Calculated properties

In the lab, WSe2 (P63/mmc) shows a bulk modulus of 72 GPa.
Task: estimate the r2SCAN+rVV10 result for tungsten(IV) selenide (WSe₂) in P6₃mc, #186.
Answer: B0 50 GPa